First-principles data

- monoclinic Tl2BaTcBr8 (P2/m): r2SCAN+rVV10 shifted to the HSE06 gap refractive index at 589 nm (nearly perpendicular to the bc plane) 2.34, refractive index at 589 nm (along b) 2.61, refractive index at 589 nm (at 5° from c) 3.14
- monoclinic K2Zn(NH2)4 (P21/c): r2SCAN shifted to the HSE06 gap refractive index at 589 nm (at 5° from a) 1.64, refractive index at 589 nm (along b) 1.67, refractive index at 589 nm (nearly perpendicular to the ab plane) 1.68
- HgZrTeO6 (P-31c): r2SCAN shifted to the HSE06 gap refractive index at 589 nm (across c) 2.15, refractive index at 589 nm (along c) 2.06
- Cu2V2O7 (Fdd2): r2SCAN shifted to the HSE06 gap refractive index at 589 nm (along a) 2.18, refractive index at 589 nm (along b) 2.23, refractive index at 589 nm (along c) 2.32; vs experimental value: Cu2V2O7 (β, C2/c): refractive index = 2.055 (at 589 nm)
- Cs2SiH5F (I4mm): r2SCAN shifted to the HSE06 gap refractive index at 589 nm (across c) 1.70, refractive index at 589 nm (along c) 1.67
- K2BaZn2Se4 (C2/m): r2SCAN+rVV10 shifted to the HSE06 gap refractive index at 589 nm (at 17° from c) 2.22, refractive index at 589 nm (along b) 2.28, refractive index at 589 nm (at 12° from a) 2.28
- orthorhombic AgSb5O13 (Cmcm): r2SCAN shifted to the HSE06 gap refractive index at 589 nm (along a) 1.96, refractive index at 589 nm (along b) 2.02, refractive index at 589 nm (along c) 2.02
- monoclinic KGeBr3 (P21/m): r2SCAN+rVV10 shifted to the HSE06 gap refractive index at 589 nm (along c) 1.96, refractive index at 589 nm (along b) 2.04, refractive index at 589 nm (perpendicular to the bc plane) 2.11
- Pb8Cd(BO3)6 (R-3): r2SCAN shifted to the HSE06 gap refractive index at 589 nm (across c) 2.08, refractive index at 589 nm (along c) 1.99
- rhombohedral Cu3VTe3Se (R3m): r2SCAN shifted to the HSE06 gap refractive index at 589 nm (across c) 4.30, refractive index at 589 nm (along c) 4.66
- K2Cd3Br8 (C2/m): r2SCAN+rVV10 shifted to the HSE06 gap refractive index at 589 nm (nearly perpendicular to the bc plane) 1.85, refractive index at 589 nm (at 3° from c) 1.86, refractive index at 589 nm (along b) 1.86
- orthorhombic TlCrO3 (Pnma): r2SCAN+U shifted to the HSE06 gap refractive index at 589 nm (along a) 2.74, refractive index at 589 nm (along b) 2.79, refractive index at 589 nm (along c) 2.78
- monoclinic BiZnO2F (P21/m): r2SCAN+rVV10 shifted to the HSE06 gap refractive index at 589 nm (at 24° from a) 2.00, refractive index at 589 nm (along b) 2.11, refractive index at 589 nm (at 22° from c) 2.14
- monoclinic Sr4BiO(PO4)3 (P21/m): r2SCAN shifted to the HSE06 gap with spin–orbit coupling refractive index at 589 nm (along b) 1.77, refractive index at 589 nm (at 24° from a) 1.78, refractive index at 589 nm (at 54° from c) 1.81
- tetragonal Li2GdDyF8 (I-4): r2SCAN shifted to the HSE06 gap refractive index at 589 nm (across c) 1.46, refractive index at 589 nm (along c) 1.48
- monoclinic KPb2SbCl8 (P2/m): r2SCAN shifted to the HSE06 gap with spin–orbit coupling refractive index at 589 nm (at 36° from c) 2.14, refractive index at 589 nm (along b) 2.14, refractive index at 589 nm (at 37° from a) 2.22